DFT results

OH-terminated amorphous HfO$_2$ (6.7 OH nm⁻²), reaction [C3H4F3S]* + Hf(NMe2)4 → NMe2* + [C3H4F3S]Hf(NMe2)3 (Hf(NMe2)4 = tetrakis(dimethylamido)hafnium) at a full inhibitor layer of CF3C2H4SH (bound by CF3C2H4SH + OH* → C3H4SF3* + H2O; 3.3 per nm²), 1.19 nm² periodic slab model
functional: rev-vdW-DF2//r²SCAN+rVV10
remark: not checked against measurements; one patch of a glass that a learned potential made
reaction energy (from the separated reactants to the adsorbed products): -0.63 eV
reaction energy (from the separated reactants to the separated products): 0.10 eV